With PBEsol+DMFT at 600 K, we obtain for Co1 Cr1 Li2 O4 (Imma) a proportion of states on the magnetic ions at that gap's poorer edge of 7 %.

With r²SCAN+rVV10, we obtain for La1 Ni4 Sn2 (I4/mcm) a V/N of 16.5 Å³ per atom.

Calculations on Ba1 Na1 Nb1 O6 Ti1 (F-43m) with DFT-r2SCAN yield an E_f of -3.05 eV per atom.

With DFT (LDA), we obtain for Ba2 Hg2 I2 O3 (P-1) a net spin moment of 0.00 μB per atom.